Compound & Symmetry & Case & Theory & Computed band gap E$_{g}$ [eV] \\
\hline
Rh2CoPtAl4 & R-3m & - & HSE06 & 0.00 \\
D019 Fe$_{3}$Ga & - & (0001) biaxial strain, ε = -1.5% & PBEsol+SOC & 0.00 \\
TaMoCo$_{4}$Al$_{2}$ & P4/mmm & (001) plane strained biaxially by +1.5%, remaining dimensions unchanged & PBEsol+DMFT & 0.00 \\
NbMoSn$_{2}$S$_{8}$ & C2/m & - & AM05 & 0.00 \\